ordered Cs0.5Li1.5S (P-3m1) by PET-OMAD-S (machine-learned potential) => cell volume per atom 31.1 Å³ per atom
alpha-PbF2 (Pnma) by GGA-PBEsol => lowest zone-center optical phonon frequency (negative if imaginary) 22.70 cm^-1, average high-frequency dielectric constant 3.703, direction-averaged n(0) 1.924; vs expt.: refractive index 1.847 (at 589 nm, 9-coordinate polymorph); PbF2 (phase not stated): electronic permittivity 3.08
SnGe2SiO8 (Pmmm), -1.5% biaxial strain in the (001) plane by PBE+D3(BJ) => theoretical band gap E_g 1.69 eV
SiC (P-6m2) by RPBE => mean density of states in a window of roughly ±0.2 eV centred on E_F 0.288 states/eV per atom, average v_F 10.86 10⁵ m/s, structural energy difference relative to the Cm form 567.3 meV per atom
Al3P2As (P3m1) by PBE+D3(BJ) => orientationally averaged effective hole mass (harmonic average) 0.314 m_0
NiAs-type MgTe (P63/mmc), at 3 GPa by r2SCAN0 => theoretical E_g^dir 4.093 eV; vs expt.: MgTe (zincblende, F-43m) at ambient pressure: band gap 3.4 eV (direct, low temperature)
BaZrGe2O7 (Imma) by GGA-PBEsol => E_form -2.35 eV per atom
YAsGa4Al2N8 (I-4m2) by PET-OMat-S (machine-learned potential) => c11 92.00 GPa, c12 230.4 GPa, c13 115.4 GPa, c33 193.9 GPa, c44 -33.03 GPa